Computed values

Task: estimate the PBEsol, quasi-harmonic to first order result for Eu2Cu3Ag6In8 in #166.
Answer: mean linear thermal expansion at 300 K by PBEsol 19.7 10⁻⁶/K, mean Grüneisen parameter at 300 K by PBEsol 2.28 and thermal pressure coefficient at 300 K by PBEsol 4.72 MPa/K

Task: estimate the PBEsol, quasi-harmonic to first order result for Zn5Be4Fe3Si6O24 in #1.
Answer: mean linear thermal expansion at 300 K by PBEsol 1.7 10⁻⁶/K, mean linear thermal expansion from 300 to 1000 K by PBEsol 3.6 10⁻⁶/K, mean Grüneisen parameter at 300 K by PBEsol 0.28 and thermal pressure coefficient at 300 K by PBEsol 0.70 MPa/K

Q: What does PBEsol, quasi-harmonic to first order give for RbKLiFeF6 in #216?
A: The mean linear thermal expansion at 300 K by PBEsol is 43.5 10⁻⁶/K, the mean Grüneisen parameter at 300 K by PBEsol is 2.12 and the thermal pressure coefficient at 300 K by PBEsol is 5.82 MPa/K.